First-principles data

Q: What does optB88-vdW//rev-vdW-DF2 give for the reaction HCl* → Cl* + H* on Al/Ir-terminated IrAl(110) precovered with 7.8 Cl per nm² (1.02 nm² cell) (remark: the same calculation in rev-vdW-DF2 missed its lab check on clean surfaces' barriers; the barrier may be too high, as the path starts above the reactants' lowest state; the layer rearranges into a higher form than its reference, and a lower one may exist)?
A: The energy barrier for the surface reaction from the adsorbed initial state is 0.87 eV and the transition-state energy relative to the gas-phase reactant is 0.67 eV.

Task: estimate the rev-vdW-DF2 result for the reaction Ru(CH3)(CO)2* → Ru(CO)2* + CH3* on Ru(0001) (remark: this method missed its lab check; a ligand is bound by another atom than usual).
Answer: energy barrier for the surface reaction from the adsorbed initial state 0.29 eV